DFT results

Br3I2NbRb2Se (Fmm2, No. 42) by r2SCAN meta-GGA → cell volume per atom 36.4 Å3/atom
BaLu4O8Pb (Amm2, No. 38), +1.5% biaxial strain in the (001) plane by HSE06 hybrid DFT → theoretical direct band gap 4.194 eV
Co2EuGe2 (I4/mmm, No. 139) by MACE-MPA-0 (machine-learned potential) (remark: without LO-TO splitting) → maximum zone-center phonon frequency (no LO-TO splitting) 270 cm-1
GeMo3PtSi3 (P4mm, No. 99) by PET-MAD-S 1.6 (machine-learned potential) → bulk modulus K 202 GPa